{"compound": "TiAl", "space_group": "Pmmm, orthorhombic", "system": "Pmmm ordering", "method": "SCAN", "remark": "doubtful: it includes the strain energy of another functional's geometry", "enthalpy of formation [eV atom⁻¹]": -0.22, "experimental value": "TiAl (L10 (γ), P4/mmm): formation enthalpy -75.3 kJ/mol (298 K)"}
{"compound": "Ti4Fe2CN", "space_group": "P-3m1, trigonal", "method": "SevenNet-0 (machine-learned potential)", "enthalpy of formation [eV atom⁻¹]": -0.70}
{"compound": "Ga5AlN6", "space_group": "R3, rhombohedral", "method": "MACE-MPA-0+D3(BJ) (machine-learned potential)", "enthalpy of formation [eV atom⁻¹]": -0.79}
{"compound": "TaWC2", "space_group": "Pmm2, orthorhombic", "method": "PET-MAD-S 1.6 (machine-learned potential)", "enthalpy of formation [eV atom⁻¹]": -0.29}
{"compound": "LiScF4", "space_group": "R-3m, rhombohedral", "method": "SevenNet-0 (machine-learned potential)", "enthalpy of formation [eV atom⁻¹]": -3.48}
{"compound": "AgCuSn2", "space_group": "P3m1, trigonal", "method": "PBEsol", "enthalpy of formation [eV atom⁻¹]": -0.04}
{"compound": "Sc2InGa3N6", "space_group": "Pm, monoclinic", "method": "PET-OMat-S (machine-learned potential)", "enthalpy of formation [eV atom⁻¹]": -0.58}
{"compound": "Pb3HfSnO7", "space_group": "I4mm", "method": "rSCAN", "remark": "doubtful: it includes the strain energy of another functional's geometry", "enthalpy of formation [eV atom⁻¹]": -2.07}
{"compound": "FeMn2CSn", "space_group": "P4/mmm", "method": "r²SCAN", "remark": "doubtful", "enthalpy of formation [eV atom⁻¹]": 0.00}
{"compound": "GeInSb3Te7", "space_group": "P3m1, trigonal", "method": "TPSS", "remark": "doubtful: it includes the strain energy of another functional's geometry", "enthalpy of formation [eV atom⁻¹]": -0.15}
{"compound": "Ti3Co3Ge2Si", "space_group": "P-6, hexagonal", "method": "revTPSS", "remark": "doubtful: it includes the strain energy of another functional's geometry", "enthalpy of formation [eV atom⁻¹]": -0.74}
{"compound": "Nb2TiMoS8", "space_group": "Cm, monoclinic", "method": "PBEsol", "enthalpy of formation [eV atom⁻¹]": -0.87}
{"compound": "Pb2ZrTiO6", "space_group": "R3m, rhombohedral", "method": "LDA", "remark": "doubtful: it includes the strain energy of another functional's geometry", "enthalpy of formation [eV atom⁻¹]": -2.70}
{"compound": "GeSi4C5", "space_group": "R3m", "method": "SevenNet-l3i5+D3(BJ) (machine-learned potential)", "enthalpy of formation [eV atom⁻¹]": -0.16}
{"compound": "BaCaZr2O6", "space_group": "Imm2", "method": "PBE", "enthalpy of formation [eV atom⁻¹]": -3.27}
{"compound": "Mg2CrMn2O8", "space_group": "Pmn21", "method": "PBE+U", "enthalpy of formation [eV atom⁻¹]": -2.31}
{"compound": "Mg5S2Se2Te", "space_group": "I-4m2, tetragonal", "method": "PET-OMat-S (machine-learned potential)", "enthalpy of formation [eV atom⁻¹]": -1.22}
{"compound": "CsLiH2O2", "space_group": "Pm, monoclinic", "method": "MACE-MPA-0 (machine-learned potential)", "enthalpy of formation [eV atom⁻¹]": -1.46}
{"compound": "monoclinic HfO2", "method": "PBE", "remark": "doubtful: it includes the strain energy of another functional's geometry", "enthalpy of formation [eV atom⁻¹]": -3.53, "experimental value": "formation enthalpy -1144.7 kJ/mol (monoclinic, 298 K)"}
{"compound": "Zn2TaNb3Ge4Sb2", "space_group": "I4mm, tetragonal", "method": "WC", "enthalpy of formation [eV atom⁻¹]": -0.07}
{"compound": "Fe4Co", "space_group": "Fmmm, orthorhombic", "method": "PBEsol", "enthalpy of formation [eV atom⁻¹]": 0.01}
{"compound": "LiAsSe2", "space_group": "C2/m, monoclinic", "method": "r²SCAN", "enthalpy of formation [eV atom⁻¹]": -0.63}
{"compound": "InAl3As3Sb", "space_group": "Ima2", "method": "PBE+D3(BJ)", "enthalpy of formation [eV atom⁻¹]": -0.26}
{"compound": "Be3CdS3Se", "space_group": "R3m, rhombohedral", "method": "PET-OMat-S (machine-learned potential)", "enthalpy of formation [eV atom⁻¹]": -0.78}
{"compound": "GeBi2Te4", "space_group": "R-3m, rhombohedral", "method": "LDA", "enthalpy of formation [eV atom⁻¹]": -0.02, "experimental value": "formation enthalpy -149.8 kJ/mol (298 K, EMF)"}
{"compound": "ScZnInO4", "space_group": "R3m, rhombohedral", "method": "PBEsol", "enthalpy of formation [eV atom⁻¹]": -2.23}
{"compound": "ZrHfO4", "space_group": "Pmc21, orthorhombic", "method": "SevenNet-0 (machine-learned potential)", "enthalpy of formation [eV atom⁻¹]": -3.34}
{"compound": "LiSbCr4O8", "space_group": "Imm2, orthorhombic", "method": "PBE", "remark": "doubtful: it includes the strain energy of another functional's geometry", "enthalpy of formation [eV atom⁻¹]": -1.82}
{"compound": "NaScTi2O6", "space_group": "P4/mmm, tetragonal", "method": "PBE", "remark": "doubtful: it includes the strain energy of another functional's geometry", "enthalpy of formation [eV atom⁻¹]": -2.75}
{"compound": "HfZr2TiSi4", "space_group": "Pm, monoclinic", "method": "rVV10", "remark": "doubtful: it includes the strain energy of another functional's geometry", "enthalpy of formation [eV atom⁻¹]": -0.73}
{"compound": "IrNi3Si4", "space_group": "Cc", "method": "SCAN", "remark": "doubtful: it includes the strain energy of another functional's geometry", "enthalpy of formation [eV atom⁻¹]": -0.59}
{"compound": "HfTi3O8", "space_group": "Cm, monoclinic", "method": "revPBE", "remark": "doubtful: it includes the strain energy of another functional's geometry", "enthalpy of formation [eV atom⁻¹]": -3.16}